DFT results

Compound, Space group, Theory, Result
tetragonal Hg3ZnTe4, No. 121, "the study of doping limits (r2SCAN+rVV10, against HSE06's band edges)", "Fermi-level limit for hole doping, measured upward from the top of the valence band -0.44 eV; n-type doping limit below the conduction band minimum -0.31 eV"
GeSi5, C2, "the study of doping limits (r2SCAN+rVV10, against HSE06's band edges)", "Fermi-level limit for hole doping, measured upward from the top of the valence band -0.29 eV; n-type doping limit below the conduction band minimum -1.05 eV; larger of the doping-limit offsets EC − E_lim(n) and E_lim(p) − EV -0.29 eV"
tetragonal In3GaP4, No. 121, "the study of doping limits (r2SCAN, against HSE06's band edges)", "Fermi-level limit for hole doping, measured upward from the top of the valence band -0.38 eV; n-type doping limit below the conduction band minimum -0.63 eV"
monoclinic KLa2AgTe4, No. 14, "the study of doping limits (r2SCAN+rVV10, against HSE06's band edges)", "Fermi-level limit for hole doping, measured upward from the top of the valence band 0.80 eV; n-type doping limit below the conduction band minimum 0.65 eV; minimum of the electron and hole doping limits 0.65 eV"
LiInSiTeSe3, P1, "the study of doping limits (r2SCAN+rVV10, against HSE06's band edges)", "Fermi-level limit for hole doping, measured upward from the top of the valence band 0.88 eV; n-type doping limit below the conduction band minimum 1.27 eV; minimum of the electron and hole doping limits 0.88 eV"
tetragonal Ag2CuSbS4, No. 121, "the study of doping limits (r2SCAN, against HSE06's band edges)", "Fermi-level limit for hole doping, measured upward from the top of the valence band -0.54 eV"
In3AlAs4, R3m, "the study of doping limits (r2SCAN, against HSE06's band edges)", "Fermi-level limit for hole doping, measured upward from the top of the valence band -0.51 eV; n-type doping limit below the conduction band minimum -0.90 eV"
Cd3SiO5, P4/nmm, "the study of doping limits (r2SCAN, against HSE06's band edges)", "Fermi-level limit for hole doping, measured upward from the top of the valence band 1.09 eV; n-type doping limit below the conduction band minimum -1.03 eV"
trigonal Mg7Ru2O9, No. 162, "the study of doping limits (r2SCAN, against HSE06's band edges)", "Fermi-level limit for hole doping, measured upward from the top of the valence band -3.68 eV; n-type doping limit below the conduction band minimum 3.47 eV"
Ru4SeS7, R3, "the study of doping limits (r2SCAN, against HSE06's band edges)", "Fermi-level limit for hole doping, measured upward from the top of the valence band -0.32 eV; n-type doping limit below the conduction band minimum -1.31 eV"
monoclinic GeO2, No. 14, "the study of doping limits (r2SCAN, against HSE06's band edges)", "Fermi-level limit for hole doping, measured upward from the top of the valence band 1.04 eV"
orthorhombic Li2ZnSe2, No. 25, "the study of doping limits (r2SCAN+rVV10, against HSE06's band edges)", "Fermi-level limit for hole doping, measured upward from the top of the valence band 0.87 eV; n-type doping limit below the conduction band minimum 0.97 eV; minimum of the electron and hole doping limits 0.87 eV"
ZnSiAs2, Pna21, "the study of doping limits (r2SCAN, against HSE06's band edges)", "Fermi-level limit for hole doping, measured upward from the top of the valence band -0.45 eV; n-type doping limit below the conduction band minimum 0.46 eV"
TeO3, P21/m, "the study of doping limits (r2SCAN+rVV10, against HSE06's band edges)", "Fermi-level limit for hole doping, measured upward from the top of the valence band 1.38 eV; n-type doping limit below the conduction band minimum -2.25 eV"
Pm2Y2O5Se, P-3m1, "the study of doping limits (r2SCAN, against HSE06's band edges)", "Fermi-level limit for hole doping, measured upward from the top of the valence band 0.27 eV; n-type doping limit below the conduction band minimum -0.43 eV"
rhombohedral GeSi9, No. 160, "the study of doping limits (r2SCAN, against HSE06's band edges)", "Fermi-level limit for hole doping, measured upward from the top of the valence band -1.42 eV; n-type doping limit below the conduction band minimum -1.14 eV"